Within HSE03, Si3Te4 (R-3m) (remark: doubtful) is found to have a density of states within about 0.2 eV of the Fermi level of 0.416 states/eV per atom. GaAs (P63/mmc) (on the lattice of AlAs) was studied in r²SCAN, where its density of states within about 0.2 eV of the Fermi level equals 0.383 states/eV per atom, its mean Fermi velocity equals 7.676 10⁵ m/s, its Drude plasma energy (mean over directions) equals 6.649 eV, its Drude plasma energy (in the basal plane) equals 6.348 eV, its Drude plasma energy (along c) equals 7.213 eV and its resistivity times mean free path, ρλ (mean over directions) equals 11.25 10⁻¹⁶ Ω m². Within HSE12s+SOC, Ru2PtNi (Pmm2) is found to have a density of states within about 0.2 eV of the Fermi level of 0.751 states/eV per atom and a mean Fermi velocity of 4.589 10⁵ m/s. Within HISS, α-Ti (P63/mmc) (+1% uniaxial strain along [0001]) is found to have a density of states within about 0.2 eV of the Fermi level of 0.519 states/eV per atom and a mean Fermi velocity of 4.495 10⁵ m/s. Within AM05, LaYPtPd (Amm2) is found to have a density of states within about 0.2 eV of the Fermi level of 0.661 states/eV per atom and a mean Fermi velocity of 4.736 10⁵ m/s. Within OFR2, Ca2LaSi6 (P6/mmm) (remark: doubtful) is found to have a density of states within about 0.2 eV of the Fermi level of 0.549 states/eV per atom. Within r²SCAN, TiCu2Pt2 (I4/mmm) is found to have a density of states within about 0.2 eV of the Fermi level of 0.592 states/eV per atom. Within HSE, TaNb2S2Se4 (P3m1) (on the lattice of TaPt2S2Se4) is found to have a density of states within about 0.2 eV of the Fermi level of 0.647 states/eV per atom.